| Formula | Symmetry | System | Functional | Remark | Result | measured |
|---|---|---|---|---|---|---|
| Hg3 Se7 Zn4 | #146 | - | DD-r2SCANH | - | calculated electronic band gap 1.3 eV | - |
| NaLaLi2Cl6 | R3 | - | PET-OMAD-S (machine-learned potential) | - | VRH shear modulus G 17.86 GPa; E_VRH 43.69 GPa; second-order elastic constant C11 47.82 GPa; second-order elastic constant C12 21.61 GPa; second-order elastic constant C13 7.05 GPa; second-order elastic constant C33 69.67 GPa | - |
| In1 O1 Sc2 | #166 | - | r²SCAN | - | ΔEf -1.8 eV per atom | - |
| Fe2 O7 Sb2 | #12 | - | PBEsol+U | not the ground state | magnetization M 0.7 μ_B/atom | - |
| N1 Y2 | #166 | - | vdW-DF-cx | - | density of states N(E) averaged over approximately EF ± 0.2 eV 1.002 states/eV per atom | - |
| C1 Hf4 N2 | #119 | - | r²SCAN | - | density of states N(E) averaged over approximately EF ± 0.2 eV 0.542 states/eV per atom | - |
| Al2 As4 In5 P3 | #160 | - | HSE06 | - | average volume per atom 26 A^3/atom | - |
| wurtzite AlN | P63mc | - | r2SCANh | - | calculated electronic band gap 5.7 eV | band gap = 5.9 eV (wurtzite, 300 K) |
| Rb2AcLaSe4 | P2/m | on the lattice of K2AcLaSe4 | r²SCAN | without LO-TO splitting | top zone-centre optical mode 158 cm-1 | - |
| Ti4TaCo3 | P4/mmm | - | r²SCAN | - | volumetric mass density 8.137 g/cc; mean nearest-neighbour (NN) spacing 2.595 Å; length of lattice vector a 2.994 Å; unit cell dimension c 12.50 Å; average distance from the Co site to its 12 nearest neighbors 2.691 Å | - |
| Al3 N7 Y4 | #160 | - | PET-OMat-S (machine-learned potential) | without LO-TO splitting | top zone-centre optical mode 634 cm-1 | - |
| BaSr3Al8 | P3m1 | - | PET-OMat-S (machine-learned potential) | without LO-TO splitting | top zone-centre optical mode 256 cm-1 | - |